Calculated properties

rev-vdW-DF2 run on WMoSSe3 in P3m1, trigonal, neutral Se vacancy defect (site 3 of 3), 24 atoms/cell finished: calculated widest gap in the density of states around EF = 0.310 eV, calculated electronic gap between occupied and empty levels = 0.310 eV
r2SCAN0 run on SnGeSSe in R3m (remark: doubtful) finished: calculated widest gap in the density of states around EF = 0.469 eV, calculated electronic gap between occupied and empty levels = 0.469 eV